First-principles data

At the r2SCAN-L level, a Zn-for-vanadium substitution in scheelite-type yttrium orthovanadate in I4₁/a (substitution level 1/4) shows a net magnetic moment of the simulation cell (spin only) of 3 μ_B and a largest atomic spin magnetic moment of 0.615 μ_B.
At the DFT-HSE06 level, a neutral Ag vacancy in Ag-Cu compound AgCu₉ in Cmmm (in the copper-rich limit, using a cell of 50 atoms) (remark: doubtful: it includes the strain energy of another functional's geometry) shows a formation energy of 1.06 eV.
According to MS1, a (001) slab of Ti-Al compound TiAl₁₂ in Im3̄ (film thickness 3.8 Å) (remark: doubtful: it includes the strain energy of another functional's geometry) has a surface energy γ of 1.13 J/m2.
According to DFT-HSE06, a (010) slab of yttrium bismuth selenide (Y₆BiSe₅) in C2/m (film thickness 18.4 Å) has a work function φ of 2.72 eV.
At the r2SCAN+D3(BJ) level, a (112̄0) slab of HfTaCN in P3m1 (film thickness 7.7 Å) shows a surface energy γ of 3.69 J/m2.
At the vdW-DF-C09 level, an Au-for-W substitution in tungstenite (tungsten disulphide) in P6₃/mmc (substitution level 1/8) shows a computed E_LUMO − E_HOMO of 0.000 eV.
According to HSE06+D3(BJ), Al substituting for S (site 2 of 3) in ZrS3 in P21/m (1 in 36) (remark: doubtful) has a net magnetic moment of the simulation cell (spin only) of 0.000 μ_B and a largest atomic spin magnetic moment of 0.090 μ_B.
At the DFT-PBEsol level, MgSc₂CSb in P2/m shows an electronic density of states near the Fermi level (within about 0.4 eV) of 0.468 states/eV per atom.
At the rVV10 level, a 2D form of SnGeS₂Se₂ in P2₁/m (2L) (remark: doubtful: the gap is so narrow that the bands may be inverted) shows a directional harmonic mean hole mass ⟨1/m_h*⟩⁻¹ of 0.465 m_e.
According to DFT-PBEsol, a (110) slab of Ti₂NbCN₂ in I4mm (film thickness 8.6 Å) has a work function φ of 3.17 eV.
According to DFT-r2SCAN, Sc₅PSe₄ in I4/m has an electronic density of states near the Fermi level (within about 0.4 eV) of 0.467 states/eV per atom.
According to PBEsol+DMFT, Y2FeC2 in C2/m has a largest paramagnetic-state d-shell local moment at long times of 0.571 μ_B, a max. instantaneous d moment of 1.804 μ_B and a mass enhancement m*/m of 1.640.
According to DFT-HSE06, a (001) slab of Sr₂SiF₈ in C2/m (film thickness 8.7 Å) has a surface energy γ of 0.50 J/m2.
At the PBE0 level, SbAsSSe₂ in Cm shows a median optical transition energy of 3.580 eV.
According to DFT-PBEsol, neutral Li in an interstitial position in CaB₂NbO₆ in R3̄ (40-atom host supercell) has an electronic density of states near the Fermi level (within about 0.4 eV) of 0.621 states/eV per atom.
According to SevenNet-0 (machine-learned potential), a Ti-for-Sc substitution in Sc-Ir-Co-Sn compound Sc₃Ir₂CoSn₃ in P6̄2m (substitution level 1/9) has a substitution energy E_sub of 0.61 eV.